Computed values

When cubic Zr3NbO(111) surface in #221 is calculated with r²SCAN, the surface energy is 1.94 J/m².
When tetragonal Ti3P(111) surface in #86 is calculated with r²SCAN, the surface energy is 2.15 J/m².
When monoclinic Cd3GeO5(001) surface in #4 is calculated with r²SCAN, the surface energy is 0.95 J/m².
We ran r²SCAN on the (131) surface of PdInSn in Fmmm and found that its surface energy is 0.74 J/m².
We ran r²SCAN on the (310) surface of In4GaN5 in Cmc21 and found that its surface energy is 1.56 J/m².
When hexagonal YMgIr(21-30) surface in #189 is calculated with r²SCAN, the surface energy is 1.32 J/m².
We ran r²SCAN on trigonal CsK2YNb2O8(0001) surface in #147 (remark: may be polar) and found that its surface energy is 0.76 J/m².
When orthorhombic HoCoNi2Be2(100) surface in #65 is calculated with r²SCAN, the surface energy is 2.30 J/m².
When monoclinic Lu4Nb5Mo3Ga6C6(001) surface in #8 is calculated with GGA-PBEsol, the surface energy is 1.98 J/m².
When the (010) surface of PbGe15O32 in Cmmm is calculated with r²SCAN, the surface energy is 1.22 J/m².
We ran r²SCAN on cubic Sc6In2O(311) surface in #225 and found that its surface energy is 1.38 J/m².
We ran r²SCAN on trigonal ZnCr5S6(11-21) surface in #162 and found that its surface energy is 0.56 J/m².
We ran r²SCAN on trigonal Zn2Mn3Cr4SbS8(10-11) surface in #157 and found that its surface energy is 0.57 J/m².
We ran r²SCAN on hexagonal Zr8Te(0001) surface in #187 and found that its surface energy is 1.07 J/m².
When the (112) surface of V5B6 in Pmma is calculated with r²SCAN, the surface energy is 3.28 J/m².
We ran r²SCAN on the (100) surface of Mg2Zn2InNS4 in Pca21 and found that its surface energy is 0.62 J/m².
When the (311) surface of ErPt2 in Fd-3m is calculated with r²SCAN, the surface energy is 1.70 J/m².
When orthorhombic Pa2HfSiN2(001) surface in #59 is calculated with r²SCAN, the surface energy is 1.74 J/m².
We ran r²SCAN on the (100) surface of ThNi2RuBe2 in Cmmm (no spin) and found that its surface energy is 2.34 J/m².
We ran r²SCAN on the (001) surface of Lu2Nb4Ga3C3 in Cmcm and found that its surface energy is 2.00 J/m².
When tetragonal Li2ZnBe3B2O8(110) surface in #81 is calculated with r²SCAN, the surface energy is 1.11 J/m².
We ran r²SCAN on the (11-2) surface of NbW9 in P2/m and found that its surface energy is 3.43 J/m².
When the (107) face of tetragonal zirconium monotelluride (ZrTe) in #109 is calculated with r²SCAN, the surface energy is 1.17 J/m².
We ran r²SCAN on tetragonal CaErIr2(100) surface in #123 and found that its surface energy is 1.57 J/m².
We ran r²SCAN on cubic Th6In2O(211) surface in #225 and found that its surface energy is 1.04 J/m².
We ran r²SCAN on tetragonal Er2Ta3Ir15(113) surface in #123 and found that its surface energy is 2.81 J/m².
When the (103) surface of Er2MgIr3 in P4/mmm is calculated with r²SCAN, the surface energy is 1.81 J/m².
When orthorhombic Mo5B6(101) surface in #65 is calculated with r²SCAN, the surface energy is 2.33 J/m².
We ran r²SCAN on the (11-20) surface of Y3Ni2IrAl3 in P-62m (no spin) and found that its surface energy is 1.46 J/m².
When monoclinic PbHg3CdZn4Sn3O16(001) surface in #3 is calculated with r²SCAN (remark: may be polar), the surface energy is 0.90 J/m².
We ran r²SCAN on the (310) surface of Mg7Zn8In5N5S15 in Pmc21 and found that its surface energy is 0.67 J/m².
We ran r²SCAN on tetragonal ThHf6ZrO16(111) surface in #111 and found that its surface energy is 1.01 J/m².